hydrogen interstitial (H_i) in amorphous In-Ge oxide with In:Ge = 5:1, mean over sites | HISS (remark: a learned potential made the glass; not checked against measurements) | thermodynamic transition level (+1/-1) below EC (only the hydride considered at q = -1): -0.96 eV
AlN, point defect Co_{Al}, charge -2, spin 1, about C1 symmetry, nucleus: N with 4 Al at 1.88 to 1.90 Å, 3.14 Å from the atom with the most spin | r2SCAN on HSE06 geometries | ¹⁴N NQCC: -0.07 MHz | integrated spin magnetization in the atom's Voronoi volume: 0.013 electrons
gaseous ZrCl3(hfac)⁻, doublet, anion of: trichloro(hexafluoroacetylacetonato)zirconium | ωB97X-D3(BJ) | minimum bond angle θ(Cl–Zr–O): 88 deg | largest Cl–Zr–O bond angle: 170 deg | angle O-Zr-O: 82 deg
sphalerite (ZnS), point defect Ag_{i} | HSE (remark: a lower state may be missing; a charge may not be stable; a further charge may be stable; this method missed its lab check) | most positive stable charge state: 1 e | lowest stable defect charge state: -1 e
the reaction H2* + Cl* → HCl* + H* on Si-terminated PtSi(011) (axes b < a < c) precovered with 6.3 Cl per nm², 1.58 nm² cell | rev-vdW-DF2 | dTS(H–H) of the breaking bond: 1.02 Å | H···Cl distance in the TS geometry (bond making): 1.67 Å | transition-state imaginary-mode wavenumber with immobile slab atoms, sign dropped: 830 cm⁻¹ | net Bader charge of the adsorbate at the transition state: -0.29 e | change in forward activation energy on including zero-point energy: 0.00 eV
diamond cubic Si (Fd-3m), Se on Si's site next to Zn on Si's site, charge +1, spin 1/2, about Cs symmetry, nucleus: Si with 4 Si at 2.35 to 2.36 Å, 3.8 Å from the atom with the most spin, mean of 2 alike, the lower in isotropic coupling's size of 2 such | DD-PBE0 on HSE06 geometries (remark: probably depends on the cell's size; the isotropic part lacks core polarization) | isotropic part of the ²⁹Si hyperfine tensor: -2.90 MHz | ²⁹Si dipolar hyperfine coupling T (A∥ = a_iso + 2T): -2.22 MHz
alpha-Al2O3 (R-3c), C on O's site next to Y on Al's site, charge +1, spin 1/2, about C1 symmetry | DD-PBE0 on HSE06 geometries (remark: a lower, rearranged state exists) | total spin-up minus spin-down population of the Al atoms: 0.06 electrons | total spin-up minus spin-down population of the C atoms: 0.71 electrons | total spin-up minus spin-down population of the O atoms: 0.18 electrons | total spin-up minus spin-down population of the Y atoms: 0.04 electrons
reaction Ir(cod)(Cp)* → Ir(cod)* + (Cp)* on Ir(111) precovered with 1.2 (Cp) per nm², 1.61 nm² cell, cod: 1,5-cyclooctadiene | harmonic transition-state theory on RPBE//rev-vdW-DF2 (remark: any barrier to entering the layer is left out; DFT didn't follow the whole path; may be too fast, as any rise to the separated fragments isn't counted) | log₁₀ of the reaction probability per gas-surface collision at 300 °C, without blocking by the layer: -22.5
α-AlF3(01-12) at its fivefold site, reaction Al(dmae)* + F* + Hdmae(g) → Al(dmae)2* + HF(g) (dmae = 2-dimethylaminoethoxide) at a top Al atom (originally bonded to 5 F), 1.92 nm² cell | ωB97M-V//r2SCAN+rVV10 (remark: not checked against measurements; a state may be metastable) | ΔE of ligand uptake: -0.50 eV
gaseous PI3, name: phosphorus triiodide | binary-encounter-Bethe (BEB) theory on G0W0 levels//ωB97X-D3(BJ) (remark: not checked against measurements) | total EI cross section (70 eV): 20.1 Å² | total EI cross section (100 eV): 18.2 Å² | total EI cross section (200 eV): 13.0 Å² | total EI cross section (500 eV): 7.06 Å² | total EI cross section (1000 eV): 4.14 Å²
monoclinic Ga2O3, (S_{O} + Mg_{Ga}) complex, charge +3, on the O site with 3 Ga at 1.84 to 1.94 Å and the Ga site with 6 O at 1.94 to 2.07 Å | r²SCAN | Bader effective charge of an individual Ga atom at a distance of 2.9 Å from the defect center: 1.81 e | avg. Bader charge (2 O sites, 3.1 Å from defect center): -1.29 e | Bader effective charge of an individual Ga atom at a distance of 3.1 Å from the defect center: 1.90 e | net Bader charge of one oxygen atom located 3.3 Å from the center of the defect, for the lower-valued of 2 kinds of site there: -1.36 e | net Bader charge of one oxygen atom located 3.3 Å from the center of the defect, for the higher-valued of 2 kinds of site there: -1.29 e | Bader effective charge of an individual Ga atom at a distance of 3.3 Å from the defect center: 1.92 e
Pb-substituted InGaZnO4 (R3m, 25% of the In sublattice, 3.1×10²¹ cm⁻³), crystal with Ga and Zn in separate layers, periodic array of neutral dopants, at the undoped r2SCAN lattice, no spin-orbit coupling | HSE06 on r2SCAN geometries (remark: not checked against measurements; its carriers are neither clearly free nor bound; the conduction band edge is ill-defined) | energy shift upon doping of the lowest majority-spin level of the split conduction band minimum: -1.710 eV | spectral weight (lowest level of the split CB edge, majority spin): 55 % | dopant-induced energy shift of the second-lowest level arising from conduction-band-edge splitting in the majority-spin channel: 1.080 eV | spectral weight of the second-lowest CBM-derived level (majority spin): 44 %
Al(CH3CH(CH2)CH3)2 on Al-terminated NiAl(100) | RPBE//rev-vdW-DF2 (remark: the same calculation in rev-vdW-DF2 missed its lab check; some starts fell apart, so it may be short-lived) | formation energy (reference species: Al(s), CH4(g), H2(g)): 5.86 eV
W(CO)6 on clean GaAs(110), coverage 0.74 per nm², intact | RPBE-D3//r2SCAN+rVV10 (remark: the same calculation in r2SCAN+rVV10 missed its lab check) | Ead (negative values indicate attraction to the surface): -0.46 eV
HfO2/SiO2/Si(110), Hf atom (bonded to 6 O at 2.03 to 2.27 Å; 2.2 Å from the defect's centre; 3.2 Å into the amorphous HfO2 from the SiO2/HfO2 interface nearest the channel's upper face) at an O vacancy (charge +2; 2.9 Å into the amorphous HfO2 from the SiO2/HfO2 interface nearest the channel's upper face) in a stack | HSE06 ΔSCF (remark: atoms' shifts narrowly missed their lab check; one small model of the interface; atoms move off their sites; the defect has rebonded away from its first site; a final state kept from drawing electrons into an empty level; the frozen core made Hf's shifts 21% too large in test molecules) | hafnium 4f binding energy minus its average over the interior of the amorphous HfO2 lacking the defect: 0.68 eV
rhombohedral LaAlO3, point defect Cu_{Al}, net spin 1 μB at charge -1 and 0 μB at charge -2 | HSE (remark: from an extrapolated curve; such barriers missed their lab check, and real ones can be far lower) | classical hole capture barrier at charge -2 from the configuration coordinate diagram: 2.24 eV
amorphous In-Ga oxide (In:Ga = 1:5), O atom (bonded to 2 Ga at 1.77 to 1.81 Å), defect-free, quenched sample 6 | r²SCAN (remark: such values missed their lab check; a learned potential made the glass) | ¹⁷O quadrupole coupling C_Q (eQV_zz/h): 5.05 MHz | quadrupolar asymmetry parameter ηQ: 0.46
orthorhombic Si2N2O (Cmc21), point defect Bi_{Si}, charge -2, spin 1/2, about C1 symmetry, nucleus: N with 2 Si at 1.64 Å, 2.65 Å from the atom with the most spin | r2SCAN on HSE06 geometries (remark: this charge is never the stable one; the sign means little, as η is near 1) | ¹⁴N NQCC: -1.09 MHz
Si-rich hydrogenated amorphous silicon nitride (a-SiN:H, 13 at.% H, Si52N56H16 supercell), one H2 molecule, at one cell's lowest site, centred 2.24 Å from the nearest atom of the undisturbed glass, closest contact H to H 2.16 Å | rev-vdW-DF2 on r2SCAN+rVV10 geometries (remark: not checked against measurements; the glass is a bond-switching model) | solution energy E_sol (gas-phase reference, negative = bound): -0.12 eV
one W atom adsorbed on two epitaxial W monolayers constrained to the in-plane lattice of their Ta(110) substrate | transition-state theory on PBEsol with r2SCAN+rVV10's prefactor (remark: not checked against measurements; the added element's arrangement is assumed) | rate constant k_hop(25 °C) per path, easiest direction: 7.8e-06 s⁻¹ | rate constant k_hop(100 °C) per path, easiest direction: 0.023 s⁻¹ | rate constant k_hop(250 °C) per path, easiest direction: 210 s⁻¹ | rate constant k_hop(400 °C) per path, easiest direction: 34000 s⁻¹
quartz (SiO2) (P3221), (Cu_{i} + Ga_{Si}) complex, charge +1, spin 1/2, about C1 symmetry, nucleus: O with 1 Si at 1.64 Å, 1 Cu at 1.85 Å and 1 Ga at 1.91 Å, 1.85 Å from the atom with the most spin | PBEsol on HSE06 geometries | Fermi contact hyperfine coupling a_iso of ¹⁷O: -24.7 MHz | ¹⁷O anisotropic hfi parameter (A∥ − a)/2: -18.4 MHz | ¹⁷O quadrupolar coupling constant CQ: 5.26 MHz | integrated spin magnetization in the atom's Voronoi volume: 0.108 electrons
hydroxylated (111) surface of bixbyite-type Y2O3 with a bridging OH coverage of 3.1 nm⁻², surface Y atom (bonded to 5 O, and to O of the adsorbate; 1.5 Å below the adsorbate-free surface's top heavy atom; one of 2 alike) beside reacted acetic acid (split into C2H3O2 (on Y) and H (on O)), coverage 0.52 per nm² | PBEsol ΔSCF on r2SCAN+rVV10 geometries (remark: its lab check passed, but had no case like this; its calibration, in a metal, may not carry over; other products may be lower; less sure for a transition metal in a compound) | EB(Y 3d5/2) (adsorbate-free surface E_vac = 0, calibrated to one experimental line): 160.37 eV
cubic In2O3, (N_{O} + Mg_{In}) complex, charge +2, spin 1, on the In site with 6 O at a mean 2.19 Å, about C1 symmetry, nucleus: In with 5 O at 2.09 to 2.19 Å and 1 N at 2.55 Å, 2.55 Å from the atom with the most spin | PBEsol on HSE06 geometries (remark: the isotropic part lacks core polarization) | ¹¹⁵In isotropic hyperfine constant: 1.56 MHz | b(¹¹⁵In) (A∥ = a + 2b): 6.56 MHz
hexagonal V2AlC (P63/mmc), vacancy-assisted In migration, on Al's site, paired with a vacancy of Al | PBEsol on r2SCAN geometries (remark: the same calculation in r2SCAN missed its lab check) | Q at fixed vacancy concentration: 0.61 eV
hydroxyl-covered monoclinic ZrO2(001) with a bridging OH density of 7.5 × 10¹⁴ cm⁻², Zr atom (in C6H18N3Zr; bonded to 3 N, and to 3 O of the surface) of the adsorbed product of the step O-H* + Zr(NMe2)4 → O-Zr(NMe2)3* + HNMe2, coverage 0.93 per nm² | r2SCAN ΔSCF on r2SCAN+rVV10 geometries (remark: its lab check passed, but had no case like this; its calibration, in a metal, may not carry over; the product may have lower forms; less sure for a transition metal in a compound) | EB(Zr 3d5/2) (adsorbate-free surface E_vac = 0, calibrated to one experimental line): 185.64 eV
GaN, (Li_{Ga} + As_{N}) complex, charge -1, spin 1/2, about C3v symmetry, nucleus: Ga with 4 N at 1.96 to 1.97 Å, 3.49 Å from the atom with the most spin | PBEsol on HSE06 geometries | ⁶⁹Ga quadrupole coupling constant: 5.29 MHz | integrated spin magnetization in the atom's Voronoi volume: 0.005 electrons
4-layer stack of MoSi2N4 in AbBcBbA BcCaCcB CaAbAaC BcCaCcB stacking, sites lettered from the bottom, anions in capitals | rev-vdW-DF2 with spin-orbit coupling (remark: not checked against measurements) | VB edge position at Γ relative to E_vac on the upper side: -5.430 eV | layer-resolved VBM weight (layer 1, numbered bottom to top): 89 % | layer-resolved VBM weight (layer 2, numbered bottom to top): 11 % | layer-resolved VBM weight (layer 3, numbered bottom to top): 0.00 % | layer-resolved VBM weight (layer 4, numbered bottom to top): 0.00 % | CBM at K vs. vacuum (top surface): -3.973 eV
cubic ZrC (Fm-3m), point defect Sb_{i} | r²SCAN (remark: not checked against measurements; it pushes an atom of C off its site) | Sb defect formation energy (reference: elemental bulk Sb): 8.14 eV
bare W(110), C atom (bonded to H, 2 C and Ru; one of 4 alike) of intact adsorbed Ru(EtCp)2, coverage 0.88 per nm² | r2SCAN on r2SCAN+rVV10 geometries (remark: partly dissociated, with a bond stretched by over 18%; a charge-transfer final state, so the main line may lie higher) | final-state Bader charge of C, including the core-hole charge: -1.26 e | Bader electron gain ΔN of the adsorbate in response to core ionization (overestimates the transferred charge): 0.83
hydroxylated wurtzite ZnO(0001) with a bridging OH density of 5.6 × 10¹⁴ cm⁻², Cl atom (in Cl2HSi; bonded to Si; Cl-Si 2.04 Å) of reacted SiHCl3 (split into Cl2HSi (on O) and Cl (on Zn)), coverage 0.92 per nm² | r2SCAN ΔSCF on r2SCAN+rVV10 geometries (remark: not checked against measurements; the slab has an unscreened polarization field; other products may be lower) | Cl 2p3/2 binding energy shift relative to Cl bonded to Si in gas-phase SiHCl3: -3.18 eV | initial-state contribution to the Cl 2p3/2 core-level shift relative to Cl bonded to Si in gas-phase SiHCl3: -2.13 eV | core-hole screening part of the Cl 2p3/2 CLS relative to Cl bonded to Si in an isolated SiHCl3 molecule: -1.05 eV
oxygen-vacancy–chlorine complex near the interface of amorphous-HfO2-capped monolayer MoS2, 1.1 Å into the amorphous HfO2 from interface 1 | r2SCAN+rVV10 (remark: one site in one model; the defect moves or rebonds away from this site; a lower structure may be missing; not checked against measurements) | binding energy relative to a free Cl atom, positive if bound, Fermi level at the valence-band top of 1L MoS2: 1.55 eV | energy to remove the bound Cl as a free atom, with EF at mid-gap in monolayer MoS2: 2.41 eV | energy released on binding a free Cl atom, Fermi level at the conduction band minimum of monolayer MoS2: 3.28 eV
pre-reaction complex of the gas-phase protolysis MoO2Cl2 + CH3CH2OH → MoO2(CH3CH2O)Cl + HCl, singlet | ωB97X-D3(BJ) | H–Cl distance (bond formed in the reaction): 2.57 Å | bond order (Mayer) of the H–Cl bond formed on going from reactants to products: 0.00